formula, theory, remark, interface separation energy [J/m²], adhesion work (no more than twice the surface energy of the metal) [J/m²], Young's contact angle [°]
In(101) on top of bixbyite-type Sc2O3(110), r²SCAN+rVV10, this method failed a lab check: a work of adhesion's change between two substrates, 0.800, 0.800, 56.8